First-principles data

r2SCAN predicts that an isolated Rh atom dissolved in a-SiOC (9% C, no H) (total cell charge +1, mean over cells of the lowest-energy site) (remark: this method missed its lab check; the glass is a bond-switching model) has a distance from Rh to its nearest neighbor of 2.15 Å.
r2SCAN predicts that an interstitial Rh impurity in hydrogenated silicon carbonitride dielectric (amorphous SiCN:H, [H] = 21 at.%) (total cell charge +2, mean over cells of the lowest-energy site) (remark: this method missed its lab check; the glass is a bond-switching model; the guest binds to a flaw of the glass in some cells; charge or spin leaves the guest in some cells) has a distance from Rh to its nearest neighbor of 1.65 Å.